Calculated properties

With r2SCAN + T-matrix, we obtain for a Be substitutional on C in 4H-carborundum (4H polytype, Be displaced from the quasi-cubic C site into a vacancy-interstitial-like configuration, q = +4) (remark: not checked against measurements; the defect's scattering is probably a little low; a charged defect's resonance can depend on the cell's size) a lowest phonon resonance frequency (sharp or broad resonance) in the scattering phase shifts of 4.6 THz.